cobalt platinum nickel silicide CoPt4Ni3Si8 (Pm, No. 6), gold replacing platinum (site 1 of 4), on 1 of 8 sublattice sites | DFT-r2SCAN | density of states N(E) averaged over approximately EF ± 0.4 eV: 0.252 states/eV per atom
intermetallic Mg6IrPd2 (P-3m1, No. 164), neutral magnesium monovacancy (next to 3 Ir, 7 Mg and 4 Pd), 36 atoms per supercell | AM05 | density of states N(E) averaged over approximately EF ± 0.4 eV: 0.360 states/eV per atom